At the r2SCAN+rVV10 level, AuRbPSe$_{2}$S (C2/m, monoclinic) shows an Au-site V$_{zz}$ of -48.1 ×10²¹ V/m² and an asymmetry parameter of the electric field gradient at Au of 0.05.
At the r2SCAN+rVV10 level, I-AuBr (I41/amd) shows an Au-site V$_{zz}$ of -32.4 ×10²¹ V/m², an asymmetry parameter of the electric field gradient at Au of 0.04, an absolute value of the nuclear quadrupole coupling constant of gold of 429 MHz and a position of the highest-frequency peak in the gold NQR spectrum of 215 MHz.
At the r2SCAN meta-GGA level, PtRhHf (P6$_{3}$/mmc, hexagonal) shows a Pt-site V$_{zz}$ of -14.3 ×10²¹ V/m² and an asymmetry parameter of the electric field gradient at Pt of 0.00.
According to r2SCAN meta-GGA, Sn$_{4}$Au$_{2}$La$_{3}$ (C2/m, monoclinic) has an Au-site V$_{zz}$ of 21.5 ×10²¹ V/m², an asymmetry parameter of the electric field gradient at Au of 0.30, an absolute value of the nuclear quadrupole coupling constant of gold of 284 MHz and a position of the highest-frequency peak in the gold NQR spectrum of 144 MHz.
According to r2SCAN+U+rVV10, CoOs2F12 (P-1) has an Os-site V$_{zz}$ of -0.39 ×10²¹ V/m² and an asymmetry parameter of the electric field gradient at Os of 0.47.
According to r2SCAN meta-GGA, AuIr$_{2}$Hf (P4/mmm, tetragonal) has a Hf-site V$_{zz}$ of -7.72 ×10²¹ V/m², an absolute value of the nuclear quadrupole coupling constant of hafnium of 629 MHz, a position of the highest-frequency peak in the hafnium NQR spectrum of 135 MHz, an Ir-site V$_{zz}$ of 8.56 ×10²¹ V/m² and an asymmetry parameter of the electric field gradient at Ir of 0.14.
At the r2SCAN meta-GGA level, Ga$_{3}$Ir (Imm2, orthorhombic) shows an Ir-site V$_{zz}$ of 17.5 ×10²¹ V/m², an asymmetry parameter of the electric field gradient at Ir of 0.51, an absolute value of the nuclear quadrupole coupling constant of iridium of 345 MHz and a position of the highest-frequency peak in the iridium NQR spectrum of 180 MHz.
According to r2SCAN meta-GGA, AuCuCa (C2/m, monoclinic) has an Au-site V$_{zz}$ of 13.6 ×10²¹ V/m², an asymmetry parameter of the electric field gradient at Au of 0.25, an absolute value of the nuclear quadrupole coupling constant of gold of 180 MHz and a position of the highest-frequency peak in the gold NQR spectrum of 91.0 MHz.